Relaxed structures from a DFT study of these cases:
- a Si dangling bond (backed by three O) with added F near the interface of SiO2 on Si(110) (model 2)
- a Si dangling bond (backed by three O) near the interface of SiO2 on Si(110) (model 2)

They can include metastable forms and reference structures, such as a clean host or a free molecule. Learned potentials proposed many of the starting structures, and made any amorphous part.

A periodic cell (FH4O73Si153, charge -1), relaxed in HSE06:
231
Lattice="10.8886 0 0 0 11.5491 0 0.126 0.4346 30.8014" pbc="T T T"
O 0.695 4.515 0.528
O 9.396 5.985 0.51
Si 4.12 6.406 0.477
O 9.517 10.444 0.53
O 5.576 7.057 0.801
O 5.8 0.264 0.859
H 0.542 7.735 0.87
O 7.448 8.937 1.193
Si 1.325 0.129 1.722
Si 2.683 2.095 1.658
Si 8.432 10.131 1.716
Si 8.152 2.3 1.804
Si 6.776 4.135 1.823
Si 8.352 5.903 1.79
Si 6.754 7.586 1.791
Si 1.467 4.113 1.903
Si 6.939 0.344 2.029
Si 2.594 9.72 1.959
Si 1.293 7.818 2.153
Si 2.761 6.01 2.27
Si 4.089 2.112 3.636
Si 0.025 0.192 3.701
Si 9.561 2.138 3.71
Si 4.153 9.798 3.736
Si 0.062 4.027 3.8
Si 5.461 4.049 3.776
Si 9.53 5.898 3.821
Si 5.551 7.892 3.825
Si 9.547 9.81 3.779
Si 5.489 0.207 3.852
Si 4.189 5.992 4.047
Si 10.803 7.845 3.961
Si 1.401 0.189 5.627
Si 2.778 2.102 5.624
Si 8.211 2.107 5.663
Si 1.418 4.019 5.72
Si 6.812 3.995 5.705
Si 8.157 5.921 5.712
Si 6.871 7.898 5.74
Si 2.774 9.809 5.663
Si 8.19 9.842 5.701
Si 6.824 0.205 5.766
Si 1.4 7.887 5.767
Si 2.747 5.958 5.855
Si 0.056 0.183 7.572
Si 4.101 2.095 7.595
Si 9.571 2.098 7.588
Si 0.042 4.019 7.628
Si 5.466 4.009 7.639
Si 9.564 5.941 7.604
Si 5.479 7.882 7.635
Si 4.112 9.805 7.61
Si 9.571 9.819 7.607
Si 5.467 0.183 7.665
Si 4.129 5.949 7.724
Si 10.913 7.882 7.651
Si 1.394 0.174 9.509
Si 2.751 2.099 9.532
Si 8.209 2.095 9.513
Si 6.844 4.011 9.549
Si 8.204 5.937 9.523
Si 6.853 7.872 9.536
Si 2.751 9.797 9.532
Si 8.207 9.802 9.529
Si 6.845 0.173 9.56
Si 1.393 4.022 9.56
Si 2.753 5.944 9.614
Si 1.393 7.87 9.554
Si 10.916 0.172 11.423
Si 9.563 2.102 11.433
Si 9.557 5.934 11.446
Si 5.479 7.863 11.443
Si 4.123 9.79 11.448
Si 9.563 9.788 11.45
Si 5.478 0.171 11.465
Si 4.124 2.094 11.457
Si 5.49 4.014 11.485
Si 10.932 4.014 11.487
Si 4.128 5.931 11.513
Si 10.919 7.859 11.453
Si 8.197 2.113 13.343
Si 1.42 7.831 13.338
Si 1.412 11.711 13.318
Si 2.79 2.07 13.4
Si 1.416 3.988 13.417
Si 6.824 4.026 13.433
Si 2.777 5.91 13.437
Si 8.195 5.945 13.361
Si 6.813 7.865 13.365
Si 2.751 9.78 13.36
Si 8.175 9.791 13.353
Si 6.85 11.734 13.367
Si 9.556 2.084 15.244
Si 0.062 7.861 15.223
Si 9.59 9.765 15.219
Si 10.928 11.708 15.207
Si 10.943 3.989 15.34
Si 9.585 5.904 15.251
Si 5.414 7.872 15.261
Si 4.104 9.846 15.283
Si 5.534 11.681 15.301
Si 4.138 2.064 15.355
Si 5.47 3.997 15.396
Si 4.072 5.923 15.411
Si 8.182 1.957 17.147
Si 8.149 5.804 17.101
Si 6.849 7.761 17.093
Si 1.472 8.068 17.086
Si 1.308 0.321 17.173
Si 8.374 9.568 17.209
Si 6.958 11.533 17.187
Si 2.748 2.159 17.275
Si 2.648 6.025 17.328
Si 2.821 9.966 17.258
Si 6.765 3.884 17.383
Si 1.322 4.057 17.352
O 0.111 0.575 18.298
O 9.496 9.279 18.412
Si 9.824 1.621 18.78
Si 10.885 8.475 18.806
Si 9.413 5.777 19.046
Si 5.536 7.75 19.021
Si 4.334 9.785 19.128
Si 5.617 11.769 19.083
Si 10.68 3.754 19.183
O 10.594 6.921 19.163
Si 4.01 1.919 19.265
Si 3.996 5.983 19.255
Si 5.298 3.99 19.363
O 0.805 9.232 19.996
O 9.213 0.96 20.151
O 6.663 7.574 20.202
O 6.609 0.556 20.358
H 3.526 9.75 20.371
Si 7.985 6.723 20.622
O 7.765 2.944 20.919
O 1.49 11.621 20.894
Si 7.881 1.331 20.995
Si 2.653 1.198 21.17
O 1.493 5.145 21.208
O 8.977 7.846 21.228
Si 0.758 3.712 21.303
Si 6.7 4.101 21.31
Si 0.944 10.149 21.334
Si 2.888 5.916 21.369
O 1.86 2.549 21.539
O 7.449 5.522 21.572
O 10.367 10.027 22.018
O 2.491 7.25 22.161
O 3.863 4.998 22.262
Si 9.111 9.038 22.309
O 7.754 9.924 22.299
O 3.62 0.71 22.377
O 2.055 9.701 22.416
O 7.933 0.945 22.545
O 10.628 3.68 22.559
O 6.026 3.788 22.758
Si 2.756 8.475 23.177
O 4.381 8.548 23.33
Si 7.388 11.161 23.283
Si 4.923 4.752 23.458
O 5.798 11.234 23.539
O 9.259 8.272 23.701
Si 4.431 0.539 23.785
O 5.48 6.185 23.915
Si 10.951 3.841 24.155
H 4.814 1.843 24.295
O 1.691 3.714 24.287
Si 5.271 7.707 24.416
O 6.745 8.309 24.581
O 8.266 11.027 24.621
O 4.246 3.986 24.701
O 2.136 8.353 24.675
O 10.402 5.186 24.774
Si 8.283 7.859 24.924
O 3.49 11.349 24.907
O 10.395 2.55 24.988
O 2.658 5.954 25.169
Si 2.775 4.369 25.271
O 8.384 6.332 25.308
Si 2.812 7.403 25.827
O 4.405 7.792 25.801
O 8.771 8.835 26.113
Si 8.576 10.417 26.075
Si 9.624 5.701 26.268
Si 3.304 11.477 26.52
Si 10.22 2.712 26.593
O 10.761 6.828 26.642
F 9.916 11.044 26.599
O 2.554 3.959 26.81
O 3.114 1.466 26.935
O 8.885 1.913 27.025
O 9.992 4.242 26.98
O 7.307 10.682 26.989
O 2.005 10.662 27.059
O 4.699 10.99 27.207
O 6.325 1.564 27.288
O 7.124 3.959 27.28
O 2.238 7.425 27.332
O 0.643 2.207 27.414
O 5.89 6.19 27.409
H 5.784 7.138 27.393
Si 2.194 2.603 27.602
Si 6.151 11.552 27.63
Si 7.564 2.5 27.749
O 8.619 6.085 27.697
Si 0.686 7.341 27.902
Si 7.202 5.433 27.965
O 0.408 8.885 28.316
Si 1.308 10.21 28.462
O 2.587 2.814 29.167
O 0.39 6.416 29.222
O 6.448 11.456 29.207
O 0.391 11.279 29.256
O 7.903 2.447 29.353
O 2.555 10.035 29.451
O 6.95 5.162 29.573
O 9.723 4.249 29.895
O 4.035 0.828 29.96
O 5.16 3.136 30.052
Si 3.721 2.399 30.253
O 10.286 1.759 30.363
Si 9.095 2.841 30.38
Si 10.546 5.55 30.377
O 3.443 7.886 30.357
Si 5.359 11.531 30.359
Si 5.805 4.557 30.517
O 4.474 5.487 30.453
Si 3.426 9.476 30.649
O 4.947 10 30.584
Si 10.818 11.829 30.7
